First-principles data

With r2SCAN, we obtain for the (0001) surface of Al2O3 (R-3c) (corundum-type structure, 17.3 Å slab, relaxed in the 1×1 cell, cut between atomic planes 0.48 Å apart, with Al outermost on both sides, for the O atom 2.29 Å below the outermost atom) an outward displacement from the ideal bulk position of 0.02 Å, a lateral displacement relative to the bulk-terminated position of 0.02 Å, a Bader charge of -1.68 e and a shortest O-Al interatomic distance of 1.861 Å.
Calculations on the ledge along [011] on the (100) surface terminated by the Al layer of ruthenium aluminide (RuAl) (Pm-3m, No. 221) (stoichiometric step of single-layer height, not reconstructed, (3 -1 1) vicinal model, terrace width = 6.3 Å, energetically preferred edge termination (PBEsol, midpoint chemical potentials), lowest edge coordination number 6 at Al, reported for the Al site of coordination number 6 (r_cut = 3.09 Å)) with PBEsol yield a displacement u_⊥ from the bulk lattice site (normal to the vicinal plane, positive outwards) of -0.21 Å and an average bond length change relative to bulk of -2.2 %.
Calculations on the (111) face of ruthenium (Ru) (Fm-3m, No. 225) (surface relaxed with 1×1 periodicity, 15.3 Å slab terminated at a 2.19 Å interplanar gap, Ru lying 2.08 Å inward of the highest surface atom) with r2SCAN yield an outward displacement from the ideal bulk position of 0.03 Å, a lateral displacement relative to the bulk-terminated position of 0.00 Å, a Bader charge of 0.07 e and a nearest-neighbor Ru-Ru distance of 2.591 Å.
With PBEsol, we obtain for the step edge parallel to [1-11] between (110) terraces of molybdenum disilicide (MoSi2) (C11b structure, unreconstructed, one layer high, from the vicinal (3 2 -1) surface with terraces 9.8 Å wide, third lowest-energy edge termination in PBEsol at midway chemical potentials, whose least coordinated atom is Mo with 5 neighbours, with 1 fewer Si atom per period than the crystal and its terraces would have, for the Si atom with 7 neighbours within 3.13 Å) a displacement u_⊥ from the bulk lattice site (normal to the vicinal plane, positive outwards) of -0.06 Å and an average bond length change relative to bulk of -0.7 %.
Calculations on the close-packed step with a triangular microfacet (type B) between (111) terraces of nickel disilicide (NiSi2) (fluorite structure, unreconstructed, terrace ending in a whole Si-Ni-Si layer, one layer high, from the vicinal (331) surface with terraces 7.7 Å wide, lowest-energy edge termination in PBEsol at midway chemical potentials, whose least coordinated atom is Ni with 6 neighbours, stoichiometric, mean over the Si atoms with 7 neighbours within 2.80 Å) with PBEsol yield a displacement u_⊥ from the bulk lattice site (normal to the vicinal plane, positive outwards) of 0.01 Å and an average bond length change relative to bulk of -0.6 %.
With PBEsol, we obtain for the step edge parallel to [1-11] between (110) terraces of tungsten disilicide (WSi2) (C11b structure, unreconstructed, one layer high, from the vicinal (2 1 -1) surface with terraces 5.9 Å wide, third lowest-energy edge termination in PBEsol at midway chemical potentials, whose least coordinated atom is W with 5 neighbours, with 1 fewer Si atom per period than the crystal and its terraces would have, for the Si atom with 9 neighbours within 3.13 Å) a displacement u_⊥ from the bulk lattice site (normal to the vicinal plane, positive outwards) of 0.07 Å and an average bond length change relative to bulk of -0.2 %.
With PBEsol, we obtain for the open step along [11-2] on the (111) surface of Cu (Fm-3m) (unreconstructed, one layer high, from the vicinal (132) surface with terraces 5.0 Å wide, for the Cu atom with 9 neighbours within 3.03 Å) a displacement u_⊥ from the bulk lattice site (normal to the vicinal plane, positive outwards) of -0.01 Å, an average bond length change relative to bulk of -0.7 % and an occupied d-band center relative to the Fermi level of -2.58 eV.
Calculations on the (111) surface of TiSi2 (Fddd) (C54 structure, axes b < a < c, 18.6 Å slab, relaxed in the 1×1 cell, cut between atomic planes 0.28 Å apart, with Si outermost on both sides, for the outermost Si atom) with r2SCAN yield an outward displacement from the ideal bulk position of -0.31 Å, a lateral displacement relative to the bulk-terminated position of 1.02 Å, a Bader charge of -0.47 e and a nearest-neighbor Si-Si distance of 2.354 Å.
With PBEsol, we obtain for the step edge parallel to [010] between (100) terraces of iridium (Ir) (Fm-3m, No. 225) (unreconstructed monatomic step, vicinal (401) surface, terrace width 7.7 Å, averaged over Ir atoms with coordination number 8 (cutoff 3.25 Å)) a displacement u_⊥ from the bulk lattice site (normal to the vicinal plane, positive outwards) of -0.10 Å, an average bond length change relative to bulk of -1.6 % and an occupied d-band center relative to the Fermi level of -3.02 eV.
Calculations on the densely packed B-step with triangular microfacets on the N termination of the (111) surface of titanium nitride (TiN) (Fm-3m, No. 225) (mean over 3-coordinate N atoms (2.53 Å bond cutoff), (221) vicinal model, 8.6 Å terrace width, non-reconstructed one-layer step, energetically preferred edge termination in PBEsol halfway between the chemical potential limits, 3-coordinate N as its lowest-coordinated atom, nitrogen deficiency of 0.67 atoms per edge repeat referenced to crystal and terraces) with PBEsol yield a displacement u_⊥ from the bulk lattice site (normal to the vicinal plane, positive outwards) of -0.15 Å and an average bond length change relative to bulk of -9.0 %.
With PBEsol, we obtain for the close-packed step with a triangular microfacet (type B) between (111) terraces of silver (Ag) (Fm-3m, No. 225) (unreconstructed monatomic step, vicinal (775) surface, terrace width 15.7 Å, averaged over Ag atoms with coordination number 9 (cutoff 3.44 Å)) a displacement u_⊥ from the bulk lattice site (normal to the vicinal plane, positive outwards) of -0.03 Å, an average bond length change relative to bulk of -0.5 % and an occupied d-band center relative to the Fermi level of -4.15 eV.
With PBEsol, we obtain for the ledge along [01-1] characteristic of vicinal planes tilted towards (111) from the (211) face of molybdenum (Mo) (Im-3m, No. 229) (unreconstructed monatomic step, vicinal (533) surface, terrace width 14.4 Å, Mo atom with coordination number 7 (cutoff 3.25 Å)) a displacement u_⊥ from the bulk lattice site (normal to the vicinal plane, positive outwards) of -0.26 Å, an average bond length change relative to bulk of -4.5 % and an occupied d-band center relative to the Fermi level of -2.09 eV.
Calculations on the (100) surface of Ga2O3 (C2/m) (β-gallia-type structure, axes b < c < a, β = 104°, 17.9 Å slab, relaxed in the 1×1 cell, cut between atomic planes 1.83 Å apart, with O outermost on both sides, for the O atom 1.95 Å below the outermost atom) with r2SCAN yield an outward displacement from the ideal bulk position of 0.05 Å, a lateral displacement relative to the bulk-terminated position of 0.02 Å, a Bader charge of -1.30 e and a shortest O-Ga interatomic distance of 1.858 Å.
With PBEsol, we obtain for the open step along [11-2] on the (111) surface of CoSi2 (fluorite structure, unreconstructed, terrace ending in a whole Si-Co-Si layer, one layer high, from the vicinal (132) surface with terraces 7.5 Å wide, lowest-energy edge termination in PBEsol at midway chemical potentials, whose least coordinated atom is Si with 5 neighbours, with 1 more Si atom per period than the crystal and its terraces would have, mean over the Si atoms with 6 neighbours within 2.76 Å) a displacement u_⊥ from the bulk lattice site (normal to the vicinal plane, positive outwards) of -0.12 Å and an average bond length change relative to bulk of -2.2 %.
With PBEsol, we obtain for the ledge along [010] on the (100) surface terminated by the Al layer of nickel monoaluminide (NiAl) (Pm-3m, No. 221) (stepped (501) surface, terraces 14.3 Å across, non-reconstructed one-layer step, edge termination of second-lowest PBEsol formation energy with chemical potentials halfway between their limits, most undercoordinated atom Al (6 neighbors), Al-enriched by 0.5 atoms per repeat length compared with bulk and terraces, values for the Al with 6 neighbors inside a 2.98 Å radius) a displacement u_⊥ from the bulk lattice site (normal to the vicinal plane, positive outwards) of -0.37 Å and an average bond length change relative to bulk of 3.0 %.
Calculations on the (11-20) face of beryllium (Be) (P63/mmc, No. 194) (15.8 Å thick slab, relaxed (1×1) surface cell, cleaved between planes 1.13 Å apart, topmost Be atom) with r2SCAN yield an outward displacement from the ideal bulk position of -0.09 Å, a lateral displacement relative to the bulk-terminated position of 0.01 Å and a nearest-neighbor Be-Be distance of 2.163 Å.
With r2SCAN, we obtain for the (111) face of titanium aluminide (TiAl) (P4/mmm, No. 123) (L10 structure, 16.2 Å slab, relaxed in the 1×1 cell, cut between atomic planes 2.31 Å apart, with Ti and Al outermost on both sides, for the outermost Al atom) (remark: r2SCAN probably overstates the clean faces' magnetism) an outward displacement from the ideal bulk position of 0.08 Å, a lateral displacement relative to the bulk-terminated position of 0.09 Å, a Bader charge of -0.71 e, a nearest-neighbor Al-Al distance of 2.812 Å and a magnetic moment on the atom of 0.01 Bohr magnetons.
Calculations on the close-packed step with a triangular microfacet (type B) between (111) terraces of scandium trialuminide (Al3Sc) (L12 structure, unreconstructed, one layer high, from the vicinal (221) surface with terraces 8.3 Å wide, second lowest-energy edge termination in PBEsol at midway chemical potentials, whose least coordinated atom is Al with 7 neighbours, with 0.33 fewer Sc atoms per period than the crystal and its terraces would have, mean over the Al atoms with 7 neighbours within 3.46 Å) with PBEsol yield a displacement u_⊥ from the bulk lattice site (normal to the vicinal plane, positive outwards) of -0.08 Å and an average bond length change relative to bulk of -2.0 %.
Calculations on the alternating A- and B-type close-packed steps on the (0001) surface of titanium (Ti) (P63/mmc, No. 194) (unreconstructed monatomic steps, vicinal (01-16) surface, terrace width 7.5 Å, averaged over the two alternating steps and over Ti atoms with coordination number 9 (cutoff 3.41 Å)) with PBEsol yield a displacement u_⊥ from the bulk lattice site (normal to the vicinal plane, positive outwards) of -0.02 Å, an average bond length change relative to bulk of -0.2 % and an occupied d-band center relative to the Fermi level of -1.08 eV.
Calculations on the step along [011] on the (100) surface of Rh (Fm-3m) (unreconstructed, one layer high, from the vicinal (7 -1 1) surface with terraces 9.3 Å wide, mean over the Rh atoms with 8 neighbours within 3.20 Å) with PBEsol yield a displacement u_⊥ from the bulk lattice site (normal to the vicinal plane, positive outwards) of -0.09 Å, an average bond length change relative to bulk of -1.2 % and an occupied d-band center relative to the Fermi level of -2.42 eV.
With r2SCAN, we obtain for the (110) face of iron monoaluminide (FeAl) (Pm-3m, No. 221) (slab thickness 16.1 Å, 1×1 surface unit cell, geometry optimized, interplanar distance at the cut 2.01 Å, mixed Fe/Al termination on both faces, uppermost Al atom) (remark: a lower, probably false magnetic state was set aside) an outward displacement from the ideal bulk position of 0.34 Å, a lateral displacement relative to the bulk-terminated position of 2.46 Å, a Bader charge of 1.22 e and a shortest Al-Fe interatomic distance of 2.504 Å.
With r2SCAN, we obtain for the (001) surface of TiAl3 (I4/mmm) (D022 structure, 17.1 Å slab, relaxed in the 1×1 cell, cut between atomic planes 2.14 Å apart, with Al outermost on one side and Ti and Al on the other, on the side cut with Al outermost, for the outermost Al atom) (remark: r2SCAN probably overstates the clean faces' magnetism) an outward displacement from the ideal bulk position of -0.15 Å, a lateral displacement relative to the bulk-terminated position of 0.00 Å, a Bader charge of -0.17 e and a nearest-neighbor Al-Al distance of 2.702 Å.